First-principles data

RuEu2LiO6 in P21/c
functional: r²SCAN
5d orbital population per Eu atom (occupied states): 1.1
mean energy of the filled europium 5d states measured from the valence band edge: -3.37 eV
4f orbital population per Eu atom (occupied states): 6.2
mean energy of the filled europium 4f states measured from the valence band edge: -1.20 eV
4d orbital population per Ru atom (occupied states): 5.5
mean energy of the filled ruthenium 4d states measured from the valence band edge: -4.29 eV

Ni2ScY in Fm-3m
functional: r²SCAN
4d orbital population per Y atom (occupied states): 2.5
normalized first moment of the occupied Y 4d projected density of states about EF: -2.34 eV
3d orbital population per Sc atom (occupied states): 1.8
normalized first moment of the occupied Sc 3d projected density of states about EF: -2.05 eV
3d orbital population per Ni atom (occupied states): 8.9
normalized first moment of the occupied Ni 3d projected density of states about EF: -1.94 eV

IrV2Ge in P21/m
functional: r²SCAN
4p orbital population per Ge atom (occupied states): 3.1
normalized first moment of the occupied Ge 4p projected density of states about EF: -4.57 eV

Y6C2PSe3 in C2/m
functional: r²SCAN
4d orbital population per Y atom (occupied states): 1.9
2p orbital population per C atom (occupied states): 3.4
normalized first moment of the occupied C 2p projected density of states about EF: -1.95 eV
3p orbital population per P atom (occupied states): 4.0
normalized first moment of the occupied P 3p projected density of states about EF: -3.11 eV
4p orbital population per Se atom (occupied states): 4.7

CoFeTaHf in F-43m
functional: r²SCAN
3d orbital population per Co atom (occupied states): 7.7
normalized first moment of the occupied Co 3d projected density of states about EF: -2.65 eV

ScOF in Pmmn
functional: r2SCAN+rVV10
3d orbital population per Sc atom (occupied states): 1.1
mean energy of the filled scandium 3d states measured from the valence band edge: -2.81 eV
2p orbital population per O atom (occupied states): 5.0
mean energy of the filled oxygen 2p states measured from the valence band edge: -1.74 eV
2p orbital population per F atom (occupied states): 5.6
mean energy of the filled fluorine 2p states measured from the valence band edge: -3.76 eV

AlMoTiHf in P4mm
functional: r²SCAN
5d orbital population per Hf atom (occupied states): 3.0
normalized first moment of the occupied Hf 5d projected density of states about EF: -1.94 eV
3d orbital population per Ti atom (occupied states): 2.8
normalized first moment of the occupied Ti 3d projected density of states about EF: -1.50 eV
4d orbital population per Mo atom (occupied states): 5.4
normalized first moment of the occupied Mo 4d projected density of states about EF: -1.71 eV

Cu4Pd5W in P4/mmm
functional: r²SCAN
5d orbital population per W atom (occupied states): 4.9
normalized first moment of the occupied W 5d projected density of states about EF: -2.92 eV
4d orbital population per Pd atom (occupied states): 9.4
normalized first moment of the occupied Pd 4d projected density of states about EF: -2.96 eV
3d orbital population per Cu atom (occupied states): 9.8
normalized first moment of the occupied Cu 3d projected density of states about EF: -2.14 eV

Re3U2Si5 in P4/mnc
functional: r²SCAN
6d orbital population per U atom (occupied states): 3.0
normalized first moment of the occupied U 6d projected density of states about EF: -3.51 eV
5f orbital population per U atom (occupied states): 2.9
normalized first moment of the occupied U 5f projected density of states about EF: -0.79 eV
5d orbital population per Re atom (occupied states): 6.1
normalized first moment of the occupied Re 5d projected density of states about EF: -2.98 eV

AgRu2La4 in Cc
functional: r²SCAN
4d orbital population per Ag atom (occupied states): 9.7
normalized first moment of the occupied Ag 4d projected density of states about EF: -5.20 eV

FeTi2 in Cmcm
functional: r²SCAN
3d orbital population per Ti atom (occupied states): 3.0
normalized first moment of the occupied Ti 3d projected density of states about EF: -1.78 eV
3d orbital population per Fe atom (occupied states): 7.0
normalized first moment of the occupied Fe 3d projected density of states about EF: -1.98 eV

LuTl2LiBr6 in P21/c
functional: r2SCAN+rVV10
6s orbital population per Tl atom (occupied states): 2.0
mean energy of the filled thallium 6s states measured from the valence band edge: -3.21 eV
6p orbital population per Tl atom (occupied states): 0.8
5d orbital population per Lu atom (occupied states): 1.8
4f orbital population per Lu atom (occupied states): 14
mean energy of the filled lutetium 4f states measured from the valence band edge: -3.81 eV

Ca3BiO3Cl3 in Pnma
functional: r²SCAN
6s orbital population per Bi atom (occupied states): 1.6
mean energy of the filled bismuth 6s states measured from the valence band edge: -7.62 eV
6p orbital population per Bi atom (occupied states): 1.6
mean energy of the filled bismuth 6p states measured from the valence band edge: -2.46 eV
2p orbital population per O atom (occupied states): 5.2
mean energy of the filled oxygen 2p states measured from the valence band edge: -1.24 eV

SnMgCa in Pnma
functional: r²SCAN
5s orbital population per Sn atom (occupied states): 1.7
normalized first moment of the occupied Sn 5s projected density of states about EF: -7.63 eV
5p orbital population per Sn atom (occupied states): 4.5
normalized first moment of the occupied Sn 5p projected density of states about EF: -2.16 eV

Ba4AsI5 in C2/m
functional: r2SCAN+rVV10
5p orbital population per Ba atom (occupied states): 6.0
mean energy of the filled barium 5p states measured from the valence band edge: -13.15 eV
4s orbital population per As atom (occupied states): 1.8
mean energy of the filled arsenic 4s states measured from the valence band edge: -8.25 eV
4p orbital population per As atom (occupied states): 5.0
mean energy of the filled arsenic 4p states measured from the valence band edge: -0.27 eV

AuCs3S in Pnma
functional: r2SCAN+rVV10
5p orbital population per Cs atom (occupied states): 6.0
mean energy of the filled cesium 5p states measured from the valence band edge: -8.43 eV
5d orbital population per Au atom (occupied states): 10
mean energy of the filled gold 5d states measured from the valence band edge: -2.57 eV
3p orbital population per S atom (occupied states): 5.4
mean energy of the filled sulfur 3p states measured from the valence band edge: -0.18 eV